At the rev-vdW-DF2 level, a single Mg-for-Sc substitution in the terminating Sc plane of ScSi(010) (axes c < a < b) shows a h_Mg above the clean-surface top atomic plane of -0.04 angstrom, a Mg displacement from the ideal lattice site of 0.04 angstrom, a shortest Mg–Si distance of 2.75 angstrom, a shortest Mg–Sc distance of 3.16 angstrom, a Bader effective charge of Mg of 1.44 e and a Δr_max (host atoms) of 0.04 angstrom.